crystal & case & method & remark & infrared intensity (per cell, field normal to the surface) [km/mol] \\
\hline
α-cristobalite SiO2(101) with 4.9 single silanols per nm² & band of the O-H stretch of weakly hydrogen-bonded OH bonded to Mo and Si (one mode per cell) at the reacting site after the step O-MoOCl3* + H → O-MoOCl2* + HCl (earlier: MoOCl4 binds at O-H and loses Cl as HCl), 1.6 nm² cell & r²SCAN+rVV10 & not checked against measurements; the product may have lower forms & 0.8 \\